Computed values

[transition-state theory on r2SCAN+rVV10 (no better than guessing on published processes)] bare Mo(110) versus α-cristobalite SiO2(101) with 4.9 Cl per nm², initial uptake of Mo(CO)6 with no inhibitor, partial pressure of the precursor: 10 Pa (remark: this method missed its lab check on sticking probabilities; first steps on ideal surfaces, not a film's selectivity; this approach missed its lab check on selectivity; uptake on Mo(110) may be too high): log10 of the uptake rate on Mo(110) over that on chlorinated cristobalite (150 °C) = 16.4, log10 of the uptake rate on Mo(110) over that on chlorinated cristobalite (250 °C) = 13.8, log10 of the uptake rate on Mo(110) over that on chlorinated cristobalite (350 °C) = 12.0